* K₂Ba₆Ge₄Te₅(100) surface in #5: r2SCAN+rVV10 E_surf 0.46 J/m²
* Bi₄Si₃Se₁₂(411) surface in #220: r²SCAN E_surf 0.12 J/m²
* SiS₂(101) surface in #122: r²SCAN E_surf 0.12 J/m²
* B₃AsP₂(13-3) surface in #9: r2SCAN+rVV10 E_surf 2.12 J/m²
* KBa₂O(AsO₄) in #140, (112) slab: r²SCAN (remark: may be polar) E_surf 1.07 J/m²
* Th₂N₂ClF(0001) surface in #166: r2SCAN+rVV10 E_surf 0.19 J/m²
* MgAuGa(30-32) surface in #189: r²SCAN E_surf 0.88 J/m²
* Cu₂ThTi₂O₇(100) surface in #63: r²SCAN (remark: may be polar) E_surf 2.12 J/m²
* K4Cu2Te2S in Pbcn, (011) surface: r²SCAN (remark: perhaps lowered by a distortion) E_surf 0.24 J/m²
* SrPt2As2 in I4/mmm, (103) surface: r²SCAN (remark: perhaps lowered by a distortion) E_surf 0.42 J/m²
* Be₄Sb₂Te₃(100) surface in #141: r2SCAN+rVV10 E_surf 0.68 J/m²
* Ta₅C₃N(010) surface in #8: r²SCAN E_surf 1.91 J/m²
* Sc₄Mg₂₃(110) surface in #216: r²SCAN E_surf 0.84 J/m²
* IrPdGa₂(110) surface in #225: r²SCAN E_surf 0.89 J/m²
* RhIrGe₂(101) surface in #31: r²SCAN E_surf 1.40 J/m²
* Sr₃GeO(21-31) surface in #194: r²SCAN (remark: may be polar) E_surf 0.72 J/m²